Calculated properties

Q: What does HSE06-D3(BJ)//r2SCAN+rVV10 give for the reaction Si-H* + BCl3 → Si-BCl2* + HCl (ligand exchange on a hydrogen-ended surface) on Si(111), with one H on each top Si atom (1.15 nm² cell) (remark: not checked against measurements)?
A: The reactant adsorption energy (negative if bound) is -0.34 eV, the E(separated products) − E(separated reactants) is 0.47 eV, the energy of reaction with all products still adsorbed, relative to the isolated reactants is 0.29 eV and the energy cost of releasing the product molecule from the surface into the gas phase is 0.18 eV.

Task: estimate the HSE06-D3(BJ)//r2SCAN+rVV10 result for the reaction Ge-O-H* + Hf(NMe2)4 → Ge-O-Hf(NMe2)3* + HNMe2 (next cycle's ligand exchange; following O-H* + GeCl4 → O-GeCl3* + HCl and then O-GeCl3* + H2O → O-GeCl2(OH)* + HCl and then O-GeCl2(OH)* + H2O → O-GeCl(OH)2* + HCl and then O-GeCl(OH)2* + H2O → O-Ge(OH)3* + HCl; the grafted Ge is bonded to one O of the surface) on SiO2(101) surface (α-cristobalite) bearing 4.9 OH/nm² as single silanols (1.63 nm² cell) (remark: not checked against measurements).
Answer: adsorption energy before reaction (negative if bound) -1.42 eV, ΔE_rxn from the separated reactants to the separated products, at the most favourable site found -1.49 eV and E(adsorbed products) − E(separated reactants), before desorption -1.18 eV